Crystal, Space group, Functional, Mean distance between the tin site and the 6 closest atoms [Å]
Sn4S3Se5, Cm, PBE+D3(BJ), 2.675
Hf3SnSe8, C2/m, LDA, 2.703
SnPtS4, P2/m, r²SCAN+D3(BJ), 2.555
Sn4S3Se3Te2, Pm, PBE+D3(BJ), 2.744